DFT results

HISS run on Zn_Si near the a-SiO₂/a-InGaZnO₄ interface, a-SiO₂ side, 0.8 Å from interface 2, site with 4 O nearest neighbors (remark: one site in one model; shallow levels aren't counted; includes a wider rearrangement of the stack) finished: stable charge state q at E_F = E_V (amorphous InGaZnO₄) = 0.00 e, stable charge state with the Fermi level at the conduction band minimum of a-InGaZnO₄ = -2 e